Calculated properties

Q: What does GGA-PBEsol give for ordered Si$_{1.5}$Ge$_{0.5}$C (space group I$\bar{4}$m2)?
A: The lowest optical phonon at the zone centre (negative if imaginary) is 112.8 cm⁻¹.

Q: What does LDA give for graphite (carbon) (space group P6$_{3}$/mmc)?
A: The lowest optical phonon at the zone centre (negative if imaginary) is 45.08 cm⁻¹.

Q: What does GGA-PBEsol give for ordered GaP$_{0.4}$As$_{0.6}$ (space group Imm2)?
A: The lowest optical phonon at the zone centre (negative if imaginary) is 61.72 cm⁻¹.

Task: estimate the PET-OMAD-S (machine-learned potential) result for ScInAlN3 (space group P3m1).
Answer: lowest optical phonon at the zone centre (negative if imaginary) 132.8 cm⁻¹